Calculated properties

Calculations on monoclinic (P21/c) HfO2 with Ho on 12.5% of the cation sites and compensating vacancies on 3.12% of the O sites (stress-free, one quasi-random Hf28Ho4O62 cell) with r2SCAN+rVV10 (remark: not checked against measurements) yield an energy relative to the polar o-phase (Pca2_1) of -19.5 meV per formula unit.